Computed values

compound & space group & case & theory & remark & result \\
\hline
hafnium oxide & Pca21, #29 & Zr substituting for Hf, charge -1, spin 1/2, about C1 symmetry, nucleus: O with 3 Hf at 2.03 to 2.16 Å, 3.54 Å from the atom with the most spin & r²SCAN on HSE06 geometries & the electron may be partly the host's own; in a test radical the isotropic part was over 25% off the all-electron value & isotropic ¹⁷O hyperfine constant A_iso -23.8 MHz; anisotropic ¹⁷O hyperfine coupling constant b (A∥ = a + 2b) -4.03 MHz \\
alpha-Al2O3 & R-3c & Mg on Al's site next to Mg on Al's site, charge +1, spin 3/2, about C1 symmetry, nucleus: O with 4 Al at 1.87 to 2.03 Å, 3.84 Å from the atom with the most spin & PBEsol on HSE06 geometries & the ground state is unsure & isotropic ¹⁷O hyperfine constant A_iso -1.68 MHz; anisotropic ¹⁷O hyperfine coupling constant b (A∥ = a + 2b) -4.53 MHz; nuclear quadrupole coupling constant of ¹⁷O 1.42 MHz; net unpaired spin inside the atomic Voronoi polyhedron 0.089 electrons \\